Computed values

Crystal; Space group; System; Functional; Remark; Result
Na2ZnGeO4; Pc; -; HSE; -; "theoretical min. direct gap 4.62 eV; calculated density 3.84 g/cm^3; decomposition energy (negative if stable) -25 meV/atom"
Si6 Ta2 W1; C222, #21; -; r²SCAN; -; average volume per atom 14.0 Å^3/atom
LaOS; Cmce; -; GGA-PBE; -; formation energy from the elements -2.64 eV atom⁻¹
Co2 Li1 O8 P2; C2, #5; -; r2SCAN+U; -; "(V_filled − V_empty)/V_empty for Li insertion -6.0 %; average potential vs. Li metal for complete Li removal 4.26 V; mean binding energy of lithium in the compound 4.26 eV atom⁻¹; E_hull of the fully Li-depleted phase (that phase excluded from the hull) 56 meV/atom; energy above hull after full Li removal 56 meV/atom"
Ge1 O6 Sn2; P42/mnm, #136; -; GGA-PBE; -; average volume per atom 11.6 Å^3/atom
tavorite iron fluorosulfate; C2/c, #15; -; a test of r2SCAN+U's magnetic order (no splitting calculated); -; mean altermagnetic spin-splitting energy calculated with the HSE06 hybrid functional 0.000 eV
Fe2 Li1 O6 Sb1; Pnn2, #34; -; r2SCAN+U; -; "maximum local magnetic moment 3.96 μ_B; μ_0M_s 0.00 T; ferromagnetic stabilization energy relative to the lowest competing magnetic order -50 meV per magnetic atom"
Ba1 Be1 O4 Ti1; P63, #173; -; r²SCAN; -; formation energy from the elements -3.21 eV atom⁻¹
Li1 Na15 O10 Rb4; C2, #5; -; r²SCAN; -; average volume per atom 15.1 Å^3/atom
Fe1 In1 O4 Zn1; Imma, #74; -; r2SCAN+U+rVV10; -; average volume per atom 11.6 Å^3/atom
Br4 Cs2 I2 Sn1; I4/mmm, #139; gap: G0W0, wavelength: 450, thickness: 500; r2SCAN+rVV10 with independent particles and G0W0's gap, where absorption reaches 1 per μm; 0.47 eV above the gap; photon energy at α = 1 × 10⁴ cm⁻¹ 3.05 eV
Co1 Sb1 Sn1; Pmn21, #31; -; r²SCAN; -; "maximum local magnetic moment 0.72 μ_B; μ_0M_s 0.00 T; magnitude of the spin polarization at the Fermi level 0.0 %; ferromagnetic stabilization energy relative to the lowest competing magnetic order -4 meV per magnetic atom"